Relaxed structures from a DFT study of Se on N's site at the threading edge (a-type) dislocation in GaN (P63mc)

They can include metastable forms and reference structures, such as a clean host or a free molecule. Learned potentials proposed many of the starting structures, and made any amorphous part.

The defect in the dipole's cell (Ga340N339Se, net moment 1 μB), relaxed in r2SCAN:
680
Lattice="27.1054 0 -0.0001 1.511 27.6512 -0.0001 0 0 10.3674" pbc="T T T"
Ga 16.182 1.618 0.001
Ga 19.517 1.551 0
Ga 12.804 1.789 0.002
Ga 26.245 1.754 -0.001
Ga 2.553 1.94 0
Ga 9.416 1.959 0.002
Ga 17.88 4.292 -0.001
Ga 4.119 4.736 0
Ga 7.861 4.76 0.002
Ga 19.521 7.011 -0.001
Ga 16.334 7.076 -0.001
Ga 17.975 9.806 0.003
Ga 21.075 9.768 0
Ga 24.168 9.838 -0.001
Ga 14.911 9.944 0.004
Ga 11.896 10.134 0.003
Ga 19.522 12.541 0.003
Ga 16.494 12.688 0.006
Ga 13.502 12.898 0.005
Ga 10.528 13.125 0.003
Ga 7.517 13.285 0
Ga 18.04 15.403 0.006
Ga 15.073 15.666 0.009
Ga 12.077 15.863 0.008
Ga 9.048 16.014 0.005
Ga 5.975 16.053 0.001
Ga 16.707 18.427 0.018
Ga 13.679 18.608 0.013
Ga 10.614 18.749 0.008
Ga 4.394 18.796 0
Ga 7.51 18.817 0.004
Ga 15.433 21.318 0.012
Ga 26.627 21.355 -0.001
Ga 9.102 21.55 0.004
Ga 12.285 21.462 0.008
Ga 5.904 21.564 0.001
Ga 21.011 23.675 0.014
Ga 17.444 23.992 0.012
Ga 14.1 24.107 0.009
Ga 10.787 24.243 0.004
Ga 4.204 24.254 -0.001
Ga 7.5 24.296 0.001
Ga 19.335 26.495 0.002
Ga 22.715 26.483 0
Ga 15.906 26.702 0.007
Ga 26.142 26.668 0.001
Ga 2.445 26.851 0
Ga 12.533 26.859 0.004
Ga 5.832 27.003 0
Ga 9.165 27.005 0.001
Ga 19.629 17.967 0.068
Ga 18.425 21.305 0.108
N 17.977 9.815 1.948
N 21.077 9.774 1.944
N 24.171 9.849 1.942
N 27.213 10.043 1.94
N 11.879 10.149 1.948
N 3.036 10.371 1.922
N 8.943 10.421 1.926
N 5.989 10.65 1.9
N 19.527 12.558 1.938
N 22.577 12.571 1.932
N 16.503 12.704 1.947
N 25.587 12.762 1.934
N 13.51 12.918 1.95
N 1.44 13.06 1.932
N 10.534 13.138 1.942
N 4.441 13.291 1.928
N 7.529 13.314 1.931
N 21.041 15.281 1.909
N 18.043 15.425 1.938
N 24.03 15.456 1.923
N 26.982 15.775 1.931
N 12.087 15.882 1.949
N 2.893 15.987 1.936
N 9.059 16.033 1.944
N 5.974 16.068 1.94
N 22.486 18.115 1.889
N 25.378 18.489 1.915
N 1.299 18.694 1.937
N 4.391 18.803 1.944
N 7.512 18.824 1.948
N 23.489 21.161 1.92
N 19.516 1.528 1.966
N 16.185 1.59 1.967
N 22.852 1.569 1.965
N 26.246 1.725 1.964
N 12.805 1.759 1.967
N 2.557 1.914 1.967
N 9.412 1.936 1.969
N 5.989 2.095 1.975
N 17.879 4.278 1.961
N 21.161 4.26 1.96
N 24.468 4.33 1.96
N 14.582 4.375 1.963
N 0.727 4.492 1.962
N 11.236 4.544 1.966
N 4.165 4.708 1.972
N 7.813 4.733 1.974
N 19.522 7.007 1.954
N 22.731 7.025 1.953
N 16.322 7.075 1.956
N 25.953 7.136 1.953
N 13.119 7.216 1.958
N 2.092 7.355 1.951
N 9.89 7.419 1.955
N 5.212 7.796 1.951
N 6.78 7.809 1.952
N 14.906 9.956 1.951
N 15.082 15.687 1.954
N 19.56 18.084 1.96
N 16.681 18.444 1.955
N 13.673 18.627 1.956
N 10.617 18.762 1.951
N 18.496 21.191 2.029
N 15.441 21.314 1.965
N 26.613 21.347 1.951
N 2.698 21.49 1.951
N 9.104 21.546 1.957
N 12.287 21.46 1.96
N 5.904 21.558 1.953
N 21.013 23.63 1.982
N 17.47 23.915 1.977
N 24.566 23.896 1.963
N 14.108 24.08 1.969
N 27.967 24.088 1.958
N 4.203 24.232 1.959
N 10.792 24.225 1.965
N 7.502 24.279 1.962
N 19.338 26.46 1.974
N 22.709 26.452 1.971
N 26.14 26.635 1.965
N 15.917 26.657 1.971
N 2.444 26.819 1.963
N 12.537 26.83 1.968
N 5.828 26.976 1.966
N 9.17 26.98 1.968
Ga 22.137 19.947 2.461
Ga 19.885 19.954 2.465
Ga 17.844 0.674 2.593
Ga 21.188 0.665 2.592
Ga 14.458 0.843 2.597
Ga 24.582 0.821 2.592
Ga 0.886 1.004 2.594
Ga 11.073 1.018 2.597
Ga 4.304 1.178 2.592
Ga 7.672 1.183 2.593
Ga 16.213 3.441 2.593
Ga 19.517 3.377 2.593
Ga 22.826 3.417 2.592
Ga 12.874 3.599 2.595
Ga 26.182 3.562 2.592
Ga 2.48 3.753 2.596
Ga 9.492 3.778 2.598
Ga 5.991 3.973 2.598
Ga 17.907 6.121 2.594
Ga 21.132 6.103 2.592
Ga 14.684 6.22 2.594
Ga 24.371 6.17 2.591
Ga 0.527 6.328 2.59
Ga 11.446 6.384 2.593
Ga 3.818 6.531 2.591
Ga 8.173 6.558 2.595
Ga 19.519 8.845 2.595
Ga 16.401 8.916 2.598
Ga 22.65 8.863 2.593
Ga 25.758 8.972 2.593
Ga 13.323 9.059 2.599
Ga 1.703 9.18 2.595
Ga 10.291 9.25 2.599
Ga 4.612 9.552 2.589
Ga 7.379 9.571 2.59
Ga 17.98 11.647 2.597
Ga 21.059 11.603 2.592
Ga 24.136 11.68 2.59
Ga 14.944 11.798 2.599
Ga 27.158 11.886 2.589
Ga 11.947 11.999 2.596
Ga 3.011 12.193 2.589
Ga 8.974 12.241 2.594
Ga 5.99 12.405 2.591
Ga 19.514 14.375 2.592
Ga 22.581 14.388 2.584
Ga 16.495 14.535 2.601
Ga 25.593 14.595 2.584
Ga 13.522 14.766 2.599
Ga 1.445 14.892 2.586
Ga 10.529 14.969 2.597
Ga 4.451 15.095 2.592
Ga 7.509 15.118 2.595
Ga 21.048 17.074 2.573
Ga 18.033 17.238 2.612
Ga 24.028 17.283 2.562
Ga 15.116 17.533 2.603
Ga 26.95 17.613 2.58
Ga 12.105 17.719 2.6
Ga 2.871 17.809 2.589
Ga 5.956 17.889 2.593
Ga 9.049 17.855 2.596
Ga 16.911 20.26 2.635
Ga 25.113 20.303 2.573
Ga 1.142 20.517 2.587
Ga 13.819 20.459 2.603
Ga 4.318 20.629 2.59
Ga 10.673 20.592 2.597
Ga 7.501 20.652 2.593
Ga 22.914 22.919 2.577
Ga 19.126 22.953 2.614
Ga 15.729 23.135 2.597
Ga 26.331 23.158 2.583
Ga 2.57 23.316 2.587
Ga 12.411 23.291 2.595
Ga 5.864 23.39 2.59
Ga 9.134 23.38 2.593
Ga 21.024 25.539 2.591
Ga 17.575 25.743 2.602
Ga 24.472 25.725 2.591
Ga 14.185 25.913 2.598
Ga 27.888 25.915 2.591
Ga 4.167 26.069 2.591
Ga 7.5 26.12 2.592
Ga 10.823 26.065 2.594
N 17.91 6.126 4.547
N 21.125 6.109 4.545
N 14.708 6.219 4.547
N 24.346 6.176 4.543
N 0.447 6.32 4.539
N 11.532 6.37 4.543
N 3.562 6.49 4.52
N 8.438 6.514 4.523
N 19.515 8.84 4.539
N 16.403 8.906 4.541
N 22.643 8.857 4.536
N 13.342 9.044 4.54
N 25.743 8.961 4.533
N 1.665 9.161 4.529
N 10.334 9.227 4.535
N 4.542 9.537 4.501
N 7.455 9.556 4.503
N 17.968 11.63 4.536
N 21.057 11.59 4.531
N 24.144 11.664 4.527
N 14.939 11.783 4.54
N 27.165 11.871 4.528
N 11.944 11.98 4.54
N 3.009 12.187 4.52
N 8.982 12.235 4.526
N 5.993 12.369 4.511
N 19.499 14.347 4.524
N 22.592 14.361 4.515
N 16.492 14.527 4.54
N 25.602 14.584 4.52
N 13.517 14.748 4.543
N 1.454 14.881 4.525
N 10.524 14.958 4.537
N 4.46 15.078 4.526
N 7.504 15.102 4.529
N 21.041 16.995 4.48
N 18.066 17.241 4.534
N 24.009 17.275 4.489
N 15.14 17.52 4.55
N 26.935 17.603 4.523
N 12.114 17.709 4.546
N 2.868 17.801 4.531
N 9.048 17.847 4.541
N 5.954 17.882 4.536
N 20.239 19.86 4.539
N 21.817 19.861 4.515
N 24.961 20.294 4.524
N 28.198 20.516 4.541
N 4.303 20.632 4.543
N 7.501 20.655 4.547
N 22.858 22.957 4.549
N 26.305 23.172 4.55
N 2.561 23.333 4.549
N 17.84 0.696 4.561
N 21.191 0.692 4.559
N 24.581 0.85 4.556
N 14.461 0.863 4.56
N 0.884 1.032 4.557
N 11.076 1.039 4.56
N 4.309 1.21 4.562
N 7.669 1.213 4.564
N 19.515 3.393 4.554
N 22.824 3.437 4.553
N 16.214 3.456 4.555
N 12.883 3.612 4.555
N 26.173 3.583 4.552
N 2.467 3.768 4.56
N 9.508 3.788 4.563
N 5.992 4.032 4.574
N 17.091 20.248 4.574
N 13.881 20.454 4.561
N 10.691 20.591 4.552
N 19.187 22.967 4.574
N 15.76 23.138 4.565
N 12.423 23.301 4.559
N 5.862 23.404 4.551
N 9.137 23.391 4.554
N 21.024 25.573 4.57
N 17.586 25.755 4.568
N 24.466 25.752 4.558
N 14.192 25.93 4.562
N 27.883 25.942 4.555
N 4.169 26.096 4.556
N 7.5 26.14 4.556
N 10.823 26.086 4.56
Ga 4.885 7.713 5.085
Ga 7.111 7.732 5.088
Ga 22.427 18.092 5.141
Ga 18.811 21.135 5.144
Ga 19.517 1.55 5.184
Ga 16.183 1.615 5.186
Ga 22.855 1.597 5.183
Ga 12.809 1.78 5.186
Ga 26.244 1.752 5.183
Ga 2.552 1.938 5.183
Ga 9.418 1.956 5.185
Ga 5.99 2.128 5.181
Ga 17.879 4.292 5.183
Ga 21.159 4.276 5.182
Ga 24.461 4.348 5.18
Ga 14.589 4.389 5.182
Ga 0.707 4.506 5.177
Ga 11.257 4.553 5.18
Ga 4.119 4.736 5.184
Ga 7.862 4.759 5.186
Ga 19.521 7.011 5.183
Ga 22.718 7.03 5.181
Ga 16.333 7.076 5.183
Ga 25.909 7.139 5.178
Ga 13.166 7.213 5.181
Ga 1.945 7.347 5.178
Ga 10.041 7.406 5.182
Ga 17.974 9.806 5.187
Ga 21.075 9.769 5.184
Ga 24.167 9.843 5.183
Ga 14.911 9.945 5.188
Ga 27.197 10.037 5.181
Ga 11.896 10.134 5.187
Ga 3.014 10.371 5.177
Ga 8.969 10.418 5.181
Ga 5.991 10.574 5.167
Ga 19.521 12.541 5.186
Ga 22.585 12.557 5.181
Ga 16.497 12.693 5.19
Ga 25.595 12.754 5.177
Ga 13.503 12.899 5.189
Ga 1.448 13.052 5.178
Ga 10.528 13.126 5.187
Ga 4.455 13.263 5.181
Ga 7.516 13.286 5.184
Ga 21.045 15.245 5.184
Ga 18.054 15.418 5.196
Ga 24.03 15.456 5.169
Ga 15.078 15.667 5.193
Ga 26.989 15.761 5.175
Ga 12.08 15.865 5.192
Ga 2.901 15.97 5.181
Ga 9.048 16.015 5.189
Ga 5.972 16.054 5.184
Ga 19.652 18.079 5.151
Ga 16.723 18.414 5.214
Ga 25.338 18.47 5.175
Ga 13.692 18.608 5.198
Ga 1.281 18.68 5.18
Ga 10.619 18.75 5.192
Ga 4.383 18.795 5.184
Ga 7.507 18.817 5.188
Ga 23.232 21.13 5.152
Ga 15.544 21.299 5.201
Ga 26.519 21.332 5.169
Ga 2.667 21.491 5.179
Ga 9.11 21.548 5.187
Ga 12.32 21.456 5.191
Ga 5.894 21.562 5.184
Ga 21.028 23.693 5.201
Ga 17.499 23.913 5.199
Ga 24.549 23.909 5.186
Ga 14.123 24.09 5.19
Ga 27.953 24.103 5.181
Ga 4.198 24.248 5.182
Ga 10.795 24.237 5.187
Ga 7.501 24.292 5.185
Ga 19.339 26.492 5.188
Ga 22.716 26.488 5.184
Ga 15.923 26.676 5.19
Ga 26.138 26.663 5.185
Ga 2.441 26.845 5.184
Ga 12.54 26.851 5.188
Ga 5.831 27 5.183
Ga 9.167 27.001 5.185
N 22.518 18.059 7.039
N 19.516 1.527 7.149
N 22.852 1.569 7.149
N 26.247 1.725 7.147
N 17.879 4.277 7.145
N 21.16 4.26 7.143
N 24.467 4.329 7.144
N 14.583 4.375 7.147
N 0.727 4.492 7.146
N 11.236 4.544 7.149
N 19.522 7.007 7.138
N 22.731 7.025 7.136
N 16.322 7.075 7.14
N 25.953 7.136 7.136
N 13.12 7.217 7.142
N 2.092 7.354 7.134
N 9.891 7.419 7.139
N 5.212 7.795 7.134
N 6.78 7.809 7.136
N 17.977 9.816 7.132
N 21.077 9.774 7.128
N 24.171 9.848 7.125
N 14.907 9.958 7.135
N 27.214 10.041 7.123
N 11.879 10.149 7.132
N 3.037 10.371 7.106
N 8.943 10.421 7.109
N 5.989 10.65 7.084
N 19.527 12.558 7.122
N 22.578 12.57 7.115
N 16.506 12.71 7.131
N 25.591 12.756 7.115
N 13.512 12.92 7.134
N 1.441 13.06 7.117
N 10.535 13.138 7.125
N 4.442 13.291 7.111
N 7.529 13.315 7.114
N 21.043 15.282 7.105
N 18.053 15.439 7.128
N 24.042 15.443 7.098
N 15.086 15.692 7.137
N 26.985 15.774 7.116
N 12.089 15.883 7.133
N 2.895 15.987 7.119
N 9.061 16.033 7.127
N 5.975 16.068 7.123
N 19.593 18.112 7.07
N 16.696 18.449 7.15
N 25.384 18.489 7.111
N 13.683 18.625 7.139
N 1.304 18.694 7.119
N 4.394 18.803 7.126
N 7.514 18.824 7.131
N 10.622 18.761 7.135
N 18.586 21.167 7.084
N 23.531 21.181 7.062
N 15.473 21.312 7.145
N 26.627 21.351 7.111
N 2.704 21.492 7.128
N 9.109 21.546 7.139
N 12.299 21.458 7.141
N 5.907 21.558 7.135
N 24.571 23.899 7.15
N 27.97 24.089 7.141
N 4.204 24.232 7.142
N 10.794 24.223 7.147
N 7.504 24.279 7.145
N 26.141 26.636 7.148
N 2.445 26.82 7.146
N 5.829 26.976 7.15
N 16.186 1.589 7.152
N 12.806 1.758 7.15
N 2.557 1.914 7.15
N 9.413 1.936 7.153
N 5.99 2.095 7.158
N 4.165 4.708 7.155
N 7.813 4.733 7.157
N 21.021 23.622 7.182
N 17.476 23.9 7.159
N 14.111 24.078 7.15
N 19.341 26.457 7.16
N 22.709 26.452 7.156
N 15.919 26.652 7.152
N 12.539 26.829 7.151
N 9.171 26.979 7.151
Ga 20.011 19.978 7.434
Ga 22.267 19.885 7.62
Ga 21.05 17.086 7.743
Ga 17.845 0.671 7.778
Ga 21.187 0.664 7.776
Ga 14.459 0.841 7.778
Ga 24.582 0.822 7.776
Ga 0.886 1.004 7.777
Ga 11.073 1.017 7.78
Ga 4.305 1.178 7.775
Ga 7.673 1.183 7.776
Ga 16.214 3.44 7.777
Ga 19.517 3.377 7.776
Ga 22.826 3.417 7.775
Ga 12.874 3.598 7.778
Ga 26.182 3.563 7.775
Ga 2.48 3.753 7.78
Ga 9.493 3.778 7.782
Ga 5.991 3.973 7.781
Ga 17.906 6.121 7.777
Ga 21.132 6.103 7.776
Ga 14.684 6.22 7.778
Ga 24.371 6.17 7.774
Ga 0.527 6.327 7.773
Ga 11.447 6.384 7.777
Ga 3.818 6.531 7.775
Ga 8.174 6.558 7.778
Ga 19.519 8.845 7.779
Ga 16.402 8.917 7.781
Ga 22.65 8.862 7.776
Ga 25.759 8.972 7.777
Ga 13.324 9.06 7.782
Ga 1.704 9.179 7.778
Ga 10.292 9.251 7.782
Ga 4.613 9.551 7.773
Ga 7.379 9.571 7.773
Ga 17.98 11.648 7.781
Ga 21.06 11.603 7.775
Ga 24.137 11.679 7.772
Ga 14.947 11.802 7.782
Ga 27.161 11.882 7.771
Ga 11.948 12 7.78
Ga 3.013 12.192 7.773
Ga 8.975 12.242 7.777
Ga 5.991 12.405 7.775
Ga 19.515 14.375 7.776
Ga 22.588 14.387 7.764
Ga 16.502 14.544 7.781
Ga 25.601 14.586 7.765
Ga 13.526 14.768 7.782
Ga 1.449 14.891 7.77
Ga 10.531 14.969 7.78
Ga 4.453 15.095 7.776
Ga 7.511 15.118 7.779
Ga 18.076 17.267 7.776
Ga 24.047 17.259 7.756
Ga 15.129 17.537 7.79
Ga 26.96 17.611 7.766
Ga 12.111 17.72 7.783
Ga 2.876 17.809 7.773
Ga 5.959 17.889 7.776
Ga 9.052 17.856 7.78
Ga 16.978 20.279 7.772
Ga 25.145 20.315 7.759
Ga 1.152 20.519 7.762
Ga 13.837 20.459 7.775
Ga 4.323 20.63 7.77
Ga 10.679 20.592 7.777
Ga 7.504 20.653 7.775
Ga 19.112 22.923 7.794
Ga 22.93 22.905 7.776
Ga 15.729 23.135 7.779
Ga 26.337 23.157 7.764
Ga 2.573 23.317 7.769
Ga 12.413 23.29 7.777
Ga 5.865 23.39 7.773
Ga 9.135 23.379 7.776
Ga 21.026 25.53 7.778
Ga 17.577 25.737 7.775
Ga 24.474 25.727 7.773
Ga 14.186 25.912 7.778
Ga 27.889 25.917 7.773
Ga 4.168 26.07 7.773
Ga 7.5 26.12 7.775
Ga 10.824 26.064 7.777
N 22.532 19.734 9.536
N 17.842 0.699 9.745
N 21.189 0.689 9.744
N 14.453 0.88 9.741
N 24.582 0.853 9.739
N 0.886 1.036 9.74
N 11.073 1.045 9.743
N 4.31 1.213 9.746
N 7.668 1.215 9.747
N 19.516 3.393 9.738
N 22.823 3.436 9.736
N 16.214 3.458 9.738
N 12.881 3.618 9.738
N 26.173 3.583 9.736
N 2.468 3.769 9.744
N 9.506 3.79 9.746
N 17.91 6.126 9.731
N 21.125 6.109 9.729
N 14.709 6.22 9.73
N 24.346 6.175 9.727
N 0.447 6.319 9.723
N 11.531 6.372 9.727
N 3.563 6.489 9.704
N 8.438 6.515 9.707
N 19.515 8.84 9.723
N 16.403 8.906 9.725
N 22.643 8.855 9.72
N 13.341 9.044 9.724
N 25.744 8.958 9.717
N 1.669 9.157 9.713
N 10.334 9.227 9.719
N 4.543 9.535 9.684
N 7.456 9.555 9.686
N 17.969 11.631 9.72
N 21.057 11.589 9.714
N 24.148 11.658 9.711
N 14.937 11.781 9.723
N 27.174 11.859 9.711
N 11.944 11.979 9.723
N 3.013 12.184 9.704
N 8.982 12.234 9.709
N 5.995 12.368 9.695
N 19.502 14.35 9.709
N 22.606 14.35 9.696
N 16.482 14.52 9.72
N 25.63 14.555 9.702
N 13.514 14.747 9.727
N 1.465 14.875 9.708
N 10.523 14.956 9.72
N 4.465 15.076 9.709
N 7.505 15.1 9.713
N 21.067 17.009 9.671
N 18.055 17.235 9.71
N 24.089 17.206 9.682
N 15.13 17.519 9.735
N 26.975 17.592 9.706
N 12.107 17.705 9.729
N 2.885 17.797 9.715
N 9.047 17.845 9.724
N 5.961 17.88 9.719
N 16.942 20.281 9.735
N 25.166 20.315 9.71
N 1.161 20.519 9.719
N 13.82 20.453 9.734
N 4.325 20.632 9.725
N 10.673 20.59 9.732
N 7.502 20.654 9.729
N 22.9 22.937 9.746
N 26.333 23.185 9.734
N 2.572 23.339 9.733
N 12.409 23.305 9.742
N 5.865 23.407 9.734
N 9.133 23.393 9.737
N 17.562 25.806 9.741
N 24.471 25.76 9.741
N 14.182 25.944 9.744
N 27.89 25.953 9.737
N 4.172 26.101 9.739
N 7.5 26.143 9.74
N 10.819 26.091 9.743
N 5.992 4.034 9.757
N 19.072 23.033 9.765
N 15.724 23.158 9.752
N 21.022 25.561 9.755
Se 20.311 20.154 9.885
Ga 4.886 7.712 10.269
Ga 7.111 7.733 10.272
Ga 22.522 18.034 10.346
Ga 25.385 18.469 10.342
Ga 23.468 21.137 10.345
Ga 22.854 1.597 10.366
Ga 5.99 2.13 10.365
Ga 21.159 4.276 10.366
Ga 24.461 4.348 10.363
Ga 14.589 4.39 10.365
Ga 0.707 4.506 10.361
Ga 11.255 4.556 10.363
Ga 22.718 7.029 10.364
Ga 25.909 7.137 10.362
Ga 13.165 7.214 10.365
Ga 1.947 7.345 10.362
Ga 10.041 7.408 10.365
Ga 27.201 10.03 10.366
Ga 3.015 10.369 10.361
Ga 8.969 10.418 10.364
Ga 5.991 10.573 10.351
Ga 22.588 12.549 10.365
Ga 25.605 12.737 10.363
Ga 1.452 13.047 10.361
Ga 4.457 13.262 10.364
Ga 21.06 15.237 10.356
Ga 24.062 15.414 10.36
Ga 27 15.755 10.356
Ga 2.908 15.968 10.365
Ga 1.306 18.682 10.363
Ga 2.703 21.498 10.366
Ga 24.567 23.922 10.365
Ga 27.968 24.117 10.365
